1. rock-salt hafnium carbide [Fm-3m, cubic], +1% uniaxial strain along [001]: PBEsol density of states N(E) averaged over approximately E<sub>F</sub> ± 0.2 eV 0.144 states/eV per atom, E<sub>strained</sub> − E<sub>unstrained</sub> 1.910 meV atom⁻¹, uniaxial stress (tension positive) 4.942 GPa
2. PdPt<sub>3</sub>Ge<sub>2</sub>Si<sub>2</sub> [Pm, monoclinic], +1.6% uniaxial strain along [100], other dimensions held: rev-vdW-DF2 density of states N(E) averaged over approximately E<sub>F</sub> ± 0.2 eV 0.259 states/eV per atom
3. Ti2CN [R-3m], at 10 GPa: LDA (VWN) density of states N(E) averaged over approximately E<sub>F</sub> ± 0.2 eV 0.313 states/eV per atom, Fermi velocity averaged over the Fermi surface 6.261 10⁵ m/s
4. Co2PCl [R3m], at 1 GPa: LDA (remark: doubtful: it relaxed to a cell whose proportions differ from the given one's by over 8%) density of states N(E) averaged over approximately E<sub>F</sub> ± 0.2 eV 0.579 states/eV per atom, Fermi velocity averaged over the Fermi surface 2.688 10⁵ m/s, spin polarization around the Fermi energy -43.75 %, largest local spin magnetic moment μ<sub>spin</sub> 1.171 μ_B
5. bcc barium: PBE density of states N(E) averaged over approximately E<sub>F</sub> ± 0.2 eV 1.257 states/eV per atom, Fermi velocity averaged over the Fermi surface 3.731 10⁵ m/s, G<sub>VRH</sub> 5.73 GPa, E<sub>Hill</sub> 14.14 GPa, single-crystal elastic constant C11 11.91 GPa, single-crystal elastic constant C12 7.32 GPa; vs experiment: shear modulus = 4.86 GPa (A2, 298 K), Young's modulus = 12.8 GPa (bcc, 300 K, annealed), C11 = 12.6 GPa (single crystal), C12 = 8 GPa (single crystal)
6. PdBa<sub>2</sub>O<sub>3</sub> [Immm, orthorhombic]: LDA (remark: doubtful) density of states N(E) averaged over approximately E<sub>F</sub> ± 0.2 eV 0.153 states/eV per atom
7. Mo<sub>3</sub>WZrHf [R3m, rhombohedral]: PW91 density of states N(E) averaged over approximately E<sub>F</sub> ± 0.2 eV 0.515 states/eV per atom
8. SnIn<sub>2</sub>Au<sub>3</sub> [C2/m, monoclinic]: PBEsol density of states N(E) averaged over approximately E<sub>F</sub> ± 0.2 eV 0.286 states/eV per atom
9. B2 W<sub>0.5</sub>Mo<sub>0.5</sub>, at 6 GPa: LAK density of states N(E) averaged over approximately E<sub>F</sub> ± 0.2 eV 0.436 states/eV per atom, Fermi velocity averaged over the Fermi surface 6.849 10⁵ m/s
10. Li2TiMoO6 [P4/mmm]: AM05 (remark: doubtful) density of states N(E) averaged over approximately E<sub>F</sub> ± 0.2 eV 0.068 states/eV per atom
11. PdPtGeSi [Pm, monoclinic]: PW91 density of states N(E) averaged over approximately E<sub>F</sub> ± 0.2 eV 0.280 states/eV per atom
12. HfSn [R-3m]: WC density of states N(E) averaged over approximately E<sub>F</sub> ± 0.2 eV 0.726 states/eV per atom, total energy with respect to the P213 structure 111.8 meV atom⁻¹
13. MoW<sub>2</sub>Ge<sub>2</sub>Si<sub>4</sub> [Cm, monoclinic], -3% uniaxial strain along [010]: rev-vdW-DF2 density of states N(E) averaged over approximately E<sub>F</sub> ± 0.2 eV 0.177 states/eV per atom
14. ordered AlTe<sub>0.5</sub>Se<sub>0.5</sub> [P4/mmm, tetragonal], on the lattice of In2TeSe: TPSS (remark: doubtful) density of states N(E) averaged over approximately E<sub>F</sub> ± 0.2 eV 0.534 states/eV per atom, Fermi velocity averaged over the Fermi surface 6.655 10⁵ m/s
15. ZrFe<sub>2</sub>BaO<sub>6</sub> [P4/mmm, tetragonal]: BLYP density of states N(E) averaged over approximately E<sub>F</sub> ± 0.2 eV 0.641 states/eV per atom, spin polarization around the Fermi energy -67.97 %, largest local spin magnetic moment μ<sub>spin</sub> 2.322 μ_B
16. MoW<sub>2</sub>Ge<sub>3</sub>Si<sub>3</sub> [Cm, monoclinic]: PBEsol density of states N(E) averaged over approximately E<sub>F</sub> ± 0.2 eV 0.150 states/eV per atom
17. GaAlCu<sub>2</sub>Co<sub>2</sub>As<sub>2</sub> [Pm, monoclinic], +1.2% biaxial strain in the (100) plane: r2SCAN density of states N(E) averaged over approximately E<sub>F</sub> ± 0.2 eV 0.387 states/eV per atom
18. NiTiSi<sub>2</sub> [P4/mmm, tetragonal], +1.6% uniaxial strain along [001]: PBE density of states N(E) averaged over approximately E<sub>F</sub> ± 0.2 eV 0.510 states/eV per atom, Fermi velocity averaged over the Fermi surface 4.094 10⁵ m/s, E<sub>strained</sub> − E<sub>unstrained</sub> 1.983 meV atom⁻¹, uniaxial stress (tension positive) 3.014 GPa
19. Sb<sub>2</sub>RhCoO<sub>6</sub> [P4mm, tetragonal]: PBE density of states N(E) averaged over approximately E<sub>F</sub> ± 0.2 eV 0.456 states/eV per atom
20. WSiC<sub>2</sub> [I-42d, tetragonal], +2% biaxial strain in the (001) plane: PBE density of states N(E) averaged over approximately E<sub>F</sub> ± 0.2 eV 0.691 states/eV per atom
21. NbHfBa<sub>2</sub>O<sub>6</sub> [P4/mmm, tetragonal], at 8 GPa: PBE density of states N(E) averaged over approximately E<sub>F</sub> ± 0.2 eV 0.207 states/eV per atom
22. Sr<sub>3</sub>RbAsSe<sub>2</sub> [P4/mmm, tetragonal], -1% biaxial strain in the (001) plane: vdW-DF-cx density of states N(E) averaged over approximately E<sub>F</sub> ± 0.2 eV 0.193 states/eV per atom, E<sub>strained</sub> − E<sub>unstrained</sub> 1.871 meV atom⁻¹, avg. in-plane stress (+ = tension) -0.872 GPa
23. PtGe<sub>4</sub> [Ccce, orthorhombic]: optB88-vdW density of states N(E) averaged over approximately E<sub>F</sub> ± 0.2 eV 0.233 states/eV per atom
24. MoP [P-6m2]: PBE density of states N(E) averaged over approximately E<sub>F</sub> ± 0.2 eV 0.406 states/eV per atom, Fermi velocity averaged over the Fermi surface 6.004 10⁵ m/s
25. Ag [Fm-3m], +1.2% uniaxial strain along [110]: SCAN (remark: doubtful: the differences between the cells may be largely numerical noise or rounding) density of states N(E) averaged over approximately E<sub>F</sub> ± 0.2 eV 0.267 states/eV per atom, Fermi velocity averaged over the Fermi surface 14.48 10⁵ m/s
26. SnRuSr<sub>2</sub>O<sub>6</sub> [P4/mmm, tetragonal]: PBEsol density of states N(E) averaged over approximately E<sub>F</sub> ± 0.2 eV 0.413 states/eV per atom, largest local spin magnetic moment μ<sub>spin</sub> 0.001 μ_B
27. CdAgMg<sub>2</sub> [Fm-3m, cubic], +2% uniaxial strain along [111]: PBE+D4 density of states N(E) averaged over approximately E<sub>F</sub> ± 0.2 eV 0.277 states/eV per atom, Fermi velocity averaged over the Fermi surface 12.56 10⁵ m/s
28. ZrTiN2 [P4/mmm], +1.5% biaxial strain in the (100) plane: vdW-DF2 density of states N(E) averaged over approximately E<sub>F</sub> ± 0.2 eV 0.444 states/eV per atom, Fermi velocity averaged over the Fermi surface 6.793 10⁵ m/s
29. CuAgLa<sub>2</sub>Si<sub>2</sub> [P-6m2, hexagonal], +1.6% uniaxial strain along [0001]: LDA density of states N(E) averaged over approximately E<sub>F</sub> ± 0.2 eV 0.687 states/eV per atom
30. Cu<sub>3</sub>Co<sub>3</sub>Mg<sub>2</sub>C<sub>2</sub> [P-4m2, tetragonal], at 2.5 GPa: SCAN density of states N(E) averaged over approximately E<sub>F</sub> ± 0.2 eV 0.523 states/eV per atom
31. Ga<sub>2</sub>MoSc [Pmm2, orthorhombic], -1% biaxial strain in the (001) plane: SCAN density of states N(E) averaged over approximately E<sub>F</sub> ± 0.2 eV 0.611 states/eV per atom, Fermi velocity averaged over the Fermi surface 3.391 10⁵ m/s, E<sub>strained</sub> − E<sub>unstrained</sub> 2.449 meV atom⁻¹, avg. in-plane stress (+ = tension) -2.094 GPa
32. CuNiCoMo [I-4m2, tetragonal], +1.5% shear strain between [110] and [001]: PBE density of states N(E) averaged over approximately E<sub>F</sub> ± 0.2 eV 0.819 states/eV per atom, Fermi velocity averaged over the Fermi surface 2.733 10⁵ m/s, E<sub>strained</sub> − E<sub>unstrained</sub> 0.862 meV atom⁻¹, shear stress τ 1.514 GPa